Computed values

CaBi2Ta2O9 [Cmc21] by r²SCAN → a-axis lattice thermal conductivity at 300 K (r2SCAN, phonon BTE) 0.88 W/m·K, lattice contribution to the thermal conductivity along b at 300 K (Boltzmann transport, r2SCAN meta-GGA) 1.84 W/m·K, c-axis κ_lat at 300 K from first-principles Boltzmann transport (r²SCAN) 1.82 W/m·K, Λ at κ_cum/κ_L = 0.5 (r2SCAN phonon BTE, 300 K) 1.7 nm, isotopically pure average lattice thermal conductivity at 300 K (r2SCAN, BTE) 1.52 W/m·K, proportion of heat-carrying phonon scattering due to four-phonon interactions in an r2SCAN BTE calculation at 300 K 17.0 %
CsCu3TiSe4 [No. 11] by r2SCAN+rVV10 → a-axis lattice thermal conductivity at 300 K (r2SCAN, phonon BTE) 1.02 W/m·K, lattice contribution to the thermal conductivity along b at 300 K (Boltzmann transport, r2SCAN meta-GGA) 0.66 W/m·K, c-axis κ_lat at 300 K from first-principles Boltzmann transport (r²SCAN) 0.43 W/m·K, Λ at κ_cum/κ_L = 0.5 (r2SCAN phonon BTE, 300 K) 20.3 nm, isotopically pure average lattice thermal conductivity at 300 K (r2SCAN, BTE) 0.69 W/m·K, proportion of heat-carrying phonon scattering due to four-phonon interactions in an r2SCAN BTE calculation at 300 K 13.4 %